Calculated properties

When CsAgS$_{3}$ (C2/c) is calculated with PBEsol, the mean electron effective mass is 0.42 electron masses.
When Pd$_{3}$PtZn$_{2}$ (P4/mmm) is calculated with r²SCAN+SOC, the density of states within about 0.4 eV of the Fermi level is 0.526 states/eV per atom.
We ran HSE06 on a V$_{\mathrm{S}}^{0}$ center (site 4 of 6) in MgCd$_{4}$HgS$_{6}$ (Cm) (supercell size: 36 atoms) and found that its calculated widest gap near the Fermi level is 2.486 eV and its calculated gap between filled and empty levels is 2.486 eV.
We ran LDA on the tetragonal zircon BVO(100) surface (3.7 Å thick film) and found that its ionization potential is 7.5 eV.
We ran PBEsol+D3(BJ) on the (100) surface of Cd3Zn2Se2Te3 (Imm2) (6.5 Å film) and found that its electron affinity is 4.0 eV.
We ran PBEsol on a V$_{\mathrm{Cu}}^{0}$ center (next to 8 Al, 5 Cu and 1 Ni) in Ir$_{2}$Ni$_{3}$Cu$_{3}$Al$_{8}$ (P4mm) (supercell size: 32 atoms) and found that its density of states within about 0.4 eV of the Fermi level is 0.361 states/eV per atom.
When a Sc$_{\mathrm{Ti}}$ center in ordered inverse spinel magnesium orthotitanate (1 in every 4 substituted) is calculated with HLE16, the net spin moment of the cell is 1.001 μB and the largest spin moment on one atom is 0.249 μB.
When GeScGaTe$_{4}$ (I$\bar{4}$) is calculated with HSE06 (remark: doubtful: the cell and its end members may not have kept one structure), the energy of mixing from GeSc2Te4 and GeGa2Te4 in the I-4 structure is 14.76 meV/atom.
When a film with its surfaces parallel to the (110) planes of Sr$_{2}$CaMg$_{3}$ (roughly 9 angstroms thick, using the ordered phase's crystallographic axes, outermost calcium atoms replaced by yttrium) is calculated with r2SCAN, the work function is 3.1 eV.
We ran r2SCAN on a (10$\bar{1}$1)-oriented surface of Ti$_{2}$N (dititanium nitride) (P$\bar{3}$1m) (12.9 Å thick film) and found that its mean distance to the nearest neighbour is 2.041 Å, its distance between the film's outermost nuclei is 12.10 Å and its shortest distance between two atoms is 1.946 Å.
We ran r²SCAN+D3(BJ)-ATM on VP$_{2}$O$_{7}$ (P1) and found that its largest spin moment on one atom is 0.769 μB.
We ran HSE06 on a film with its surfaces parallel to the (100) planes of HfRhPtIn (slab thickness of about 8 Å) and found that its density of states within about 0.2 eV of the Fermi level is 0.482 states/eV per atom.
When the L10 VPt(110) surface (13.2 Å thick film) is calculated with HSE06, the work function is 4.7 eV.
We ran HSE06 on Ti4V2C3N3 (P3m1) and found that its elastic constant C33 is 580.2 GPa, its elastic constant C44 is 224.7 GPa and its Poisson's ratio (Hill average) is 0.213.
We ran LDA on Ga substituting for As (3-fold site) in As2Se3 (C2/m) (1 in 12) (remark: doubtful: it includes the strain energy of another functional's geometry) and found that its substitution energy is -0.4 eV.
We ran MACE-MPA-0 (machine-learned potential) on Sn$_{3}$GeO$_{8}$ (Immm) and found that its formation energy is -1.8 eV per atom.
When PoS2 (Fm-3m) is calculated with r2SCAN, the volume is 24 Å³ per atom.
We ran r2SCAN on a neutral Al-on-Au antisite (13-fold site) in MgAu8Al2 (P-1) (33-atom cell, from the pure elements) and found that its formation energy is -0.2 eV.
When Ag substituting for Zn in Sr4Zn2AlSi5 (P-6m2) (1 in 6) is calculated with r2SCAN (remark: doubtful: the cells may differ in a second way, such as a distortion that only some of them made, so their differences needn't come from the stated change), the lattice constant a is 4.216 Å and the lattice constant c is 18.78 Å.
When an O$_{\mathrm{B}}$ center in AlB$_{2}$ (aluminum diboride) (P6/mmm) (2.08% O substitution) is calculated with r2SCAN, the lattice constant a is 3.007 Å, the lattice constant c is 3.292 Å, the mean distance from the doped site to its 3 nearest neighbours is 1.825 Å and the change in volume per atom is 1.672 %.
We ran HSE06 on the HgBiAs(11$\bar{2}$0) surface (R3m) (8.0 Å thick film) and found that its calculated smallest direct gap is 1.177 eV.
When the CsSnSe$_{3}$(100) surface (P$\bar{1}$) (17.7 Å thick film) is calculated with r2SCAN, the ionization potential is 5.3 eV.
We ran PBEsol on Y substituting for Ca (16-fold site) in Ca3Ni7Si2 (C2/m) (1 in 9) and found that its lattice constant a is 8.850 Å, its lattice constant b is 5.114 Å, its lattice constant c is 8.134 Å, its mean distance from the doped site to its 16 nearest neighbours is 3.016 Å and its change in volume per atom is -0.226 %.
When TaNb2W4Mo (Pmmm) is calculated with r2SCAN, the density of states within about 0.4 eV of the Fermi level is 0.511 states/eV per atom.
When the (100) surface of Zr2Ge (I4/mmm) (7.8 Å film) is calculated with r²SCAN+rVV10, the work function is 3.6 eV.
We ran r2SCAN on Mg2PdBi (P4/mmm) and found that its lattice constant a is 3.324 Å and its lattice constant c is 7.592 Å.
We ran r²SCAN+rVV10 on MgAg$_{2}$GeS$_{4}$ (I$\bar{4}$) and found that its volume is 22 Å³ per atom.
We ran PBEsol on a neutral Sc-on-Y antisite in YSc2Rh3 (P4/mmm) (24-atom cell) and found that its density of states within about 0.4 eV of the Fermi level is 0.449 states/eV per atom.
When the (010) surface of SrTa2O6 (C2/m) (5.8 Å film) is calculated with HSE06, the electron affinity is 1.9 eV.
We ran vdW-DF2 on the (100) surface of KLi2F3 (I4/mmm) (3.8 Å film) (remark: doubtful: it includes the strain energy of another functional's geometry) and found that its surface energy is 0.5 J/m².
When a (10$\bar{1}$1)-oriented surface of Cu (copper) (R$\bar{3}$m) (10.8 Å thick film) is calculated with r2SCAN, the mean distance to the nearest neighbour is 2.490 Å, the distance between the film's outermost nuclei is 9.403 Å and the shortest distance between two atoms is 2.448 Å.
When SrMg$_{2}$Rh$_{2}$ (I4/mmm) is calculated with HSE12s, the density of states within about 0.4 eV of the Fermi level is 0.308 states/eV per atom, the shear modulus (Hill average) is 28.43 GPa, the Young's modulus (Hill average) is 75.06 GPa, the elastic constant C11 is 106.7 GPa, the elastic constant C12 is 33.32 GPa and the elastic constant C13 is 60.61 GPa.